Computed values

Crystal  System  Theory  Remark  log₁₀ of the reaction probability per gas-surface collision at 300 °C, without blocking by the layer
surface reaction Si$_{2}$H$_{6}$* → SiH$_{3}$SiH$_{2}$* + H* over Ru(0001) in the presence of 2.5 adsorbed acac groups per nm²  1.59 nm² cell, acac: acetylacetonate  harmonic transition-state theory on optB88-vdW//rev-vdW-DF2  the same calculation in rev-vdW-DF2 missed its lab check on clean surfaces' barriers; any barrier to entering the layer is left out  0.0